DFT results

Q: What does optB88-vdW give for HfTeSe (C2/m) (+1.5% biaxial strain in the (100) plane)?
A: The E_strain is 4.165 meV atom⁻¹ and the average in-plane normal stress (+ tensile, − compressive) is 1.634 GPa.

Q: What does DFT (r2SCAN) give for Ba2BiNbO6 (R-3, #148) (under biaxial strain of -2% in the (0001) plane)?
A: The E_strain is 9.011 meV atom⁻¹ and the average in-plane normal stress (+ tensile, − compressive) is -4.562 GPa.

Task: estimate the EAM (force field) result for Ti2CuAg3 (P-6m2, #187) (+1.5% equibiaxial strain in (11-20), other strain components zero).
Answer: E_strain 6.075 meV atom⁻¹ and average in-plane normal stress (+ tensile, − compressive) 3.679 GPa

Task: estimate the DFT (r2SCAN) result for TeS (P1, #1) (under biaxial strain of -3% in the (001) plane) (remark: doubtful: it relaxed to a cell whose proportions differ from the given one's by over 8%).
Answer: E_strain 2.920 meV atom⁻¹ and average in-plane normal stress (+ tensile, − compressive) -0.542 GPa

Q: What does r²SCAN+rVV10 give for Sr2AlO3H (I4mm, #107) (under biaxial strain of +1.5% in the (110) plane)?
A: The E_strain is 4.405 meV atom⁻¹ and the average in-plane normal stress (+ tensile, − compressive) is 3.553 GPa.

Task: estimate the DFT-PBEsol result for Ag4S3O3 (P1, #1) (under biaxial strain of -2% in the (100) plane).
Answer: E_strain 3.116 meV atom⁻¹ and average in-plane normal stress (+ tensile, − compressive) -1.499 GPa

Q: What does AM05 give for BeMgZn2S4 (P-42m) (-0.5% biaxial strain in the (100) plane)?
A: The E_strain is 0.387 meV atom⁻¹ and the average in-plane normal stress (+ tensile, − compressive) is -0.475 GPa.

Q: What does PET-OMAD-S (machine-learned potential) give for TaNbCo4Al6 (I4/mmm, #139) (under biaxial strain of -0.5% in the (100) plane)?
A: The E_strain is 0.598 meV atom⁻¹ and the average in-plane normal stress (+ tensile, − compressive) is -1.514 GPa.

Q: What does AM05 give for In2BP3 (I-4m2) (-2.4% biaxial strain in the (001) plane)?
A: The E_strain is 9.717 meV atom⁻¹ and the average in-plane normal stress (+ tensile, − compressive) is -3.294 GPa.

Task: estimate the PET-MAD-S 1.6 (machine-learned potential) result for BaSrF2 (R-3m, #166) (under biaxial strain of +1.5% in the (0001) plane).
Answer: E_strain 2.825 meV atom⁻¹ and average in-plane normal stress (+ tensile, − compressive) 1.046 GPa

Q: What does GFN1-xTB (tight binding) give for zinc-blende boron phosphide (under biaxial strain of -2.4% in the (111) plane)?
A: The E_strain is 18.80 meV atom⁻¹ and the average in-plane normal stress (+ tensile, − compressive) is -10.97 GPa.

Task: estimate the vdW-DF result for thortveitite-type indium germanate (under biaxial strain of +1.5% in the (001) plane).
Answer: E_strain 2.856 meV atom⁻¹ and average in-plane normal stress (+ tensile, − compressive) 2.160 GPa

Task: estimate the PET-OMat-S (machine-learned potential) result for Mg2CdSe2Te (Cmc2_1, #36) (ε = -3% along [100], all other strain components zero).
Answer: E_strain 5.379 meV atom⁻¹ and uniaxial stress (tension positive) -1.934 GPa

Q: What does DFT (r2SCAN) give for Al2O3 (alumina) (R3m, #160) (under biaxial strain of -1.5% in the (0001) plane)?
A: The E_strain is 8.210 meV atom⁻¹ and the average in-plane normal stress (+ tensile, − compressive) is -9.904 GPa.

Task: estimate the vdW-DF result for GaPOS3 (P1) (+2.4% uniaxial strain along [001]).
Answer: E_strain 0.992 meV atom⁻¹ and uniaxial stress (tension positive) 0.610 GPa

Task: estimate the PET-MAD-S 1.6 (machine-learned potential) result for PtN2 (Pa-3) (+2.4% biaxial strain in the (001) plane).
Answer: E_strain 23.25 meV atom⁻¹ and average in-plane normal stress (+ tensile, − compressive) 15.79 GPa